According to r2SCAN+rVV10 with HSE06 band edges, orthorhombic Ti3B4(001) on a tetragonal ZnSnAs2(101) substrate (remark: this method failed a lab check: a barrier's change between two metals on one substrate) has an electron barrier of 0.20 eV and a hole barrier of 0.44 eV.
At the r2SCAN+rVV10 level, cubic K2Se(111) with a tetragonal MoO2(100) overlayer (remark: this method failed a lab check: work of separation) shows a work of separation of 0.48 J/m².
According to a dielectric-dependent hybrid + spin-orbit coupling, the PbTiO3–Ca0.5Pb0.5Sn0.25Ti0.75O3 heterointerface on LSAT(001) has a hole barrier from the first layer into the second of -0.039 eV, a computed first layer's gap of 2.300 eV and a computed second layer's gap of 2.416 eV.
At the r2SCAN meta-GGA level, YZn on a 4H-SiC(0001) substrate shows an interface energy of 1.43 J/m².